Calculated properties

1. ordered CuGa₀.₅Al₀.₅Se₂ [I4̄, No. 82], (101) surface plane: HSE06, as a correction to r²SCAN+rVV10 ionization potential from the HSE06 hybrid functional 5.75 eV, electron affinity χ of the lowest-energy surface calculated with HSE06 3.77 eV
2. Cu₂HgSiS₄ [Pmn2₁, No. 31], (010) surface plane: HSE06, as a correction to r²SCAN+rVV10 ionization potential from the HSE06 hybrid functional 5.86 eV, HSE06 electron affinity 4.18 eV